First-principles data

formula; symmetry; functional; result
CdMn12Al7Si11O48As; P1, no. 1; r²SCAN+U; "density 4.36 g/cm³; energy above competing phases 24 meV/atom"
Hf2TeO7; P21/c, no. 14; r2SCAN meta-GGA; "density 8.07 g/cm³; energy above competing phases 65 meV/atom; cohesive energy 6.09 eV/atom"